Simulation summary

According to CCSD(T) with measured sublimation enthalpies, the reaction of Mo(C$_{6}$H$_{6}$)$_{2}$ gas with 12 HCOOH gas to form solid molybdenum, 24 CO(g) and 18 H$_{2}$(g) has a reaction enthalpy ΔH at T = 298 K of 15.56 eV.
At the CCSD(T) with measured sublimation enthalpies level, the reaction Ru(PhEt)(chd)(g) + 22 O3(g) → Ru(s) + C6H6(g) + 8 CO2(g) + 22 O2(g) + 6 H2O(g) (PhEt: ethylbenzene, chd: 1,3-cyclohexadiene) shows a reaction enthalpy ΔH at T = 298 K of -81.70 eV.